Computed values

| Compound | Symmetry | Case | Theory | Calculated E_gap [eV] | measured |
|---|---|---|---|---|---|
| monoclinic Si | No. 12 | ε_[100] = +1%, uniaxial | HSE12s | 0.81 | unstrained Si (cubic, Fd-3m): band gap 1.12 eV (298 K) |
| orthorhombic AgAl | No. 51 | - | SOGGA | 0.00 | - |
| trigonal HfNb₂RuN₄ | No. 156 | - | HSE12+SOC | 0.00 | - |
| In3AlSb2As2 | C2 | - | HSE06 | 0.76 | - |
| tetragonal Mg₃BN₃ | No. 123 | 12 GPa | HSE06 | 1.29 | - |
| tetragonal CuZn₂InS₄ | No. 121 | keeping the CuZn₂GaS₄ lattice | HSE06 | 2.33 | - |
| tetragonal Al₅P₂As₃ | No. 119 | - | WC | 1.28 | - |
| Sr2ZnSi3 | Cm | on the lattice of Sr2ZnAl3 | HSE03 | 0.00 | - |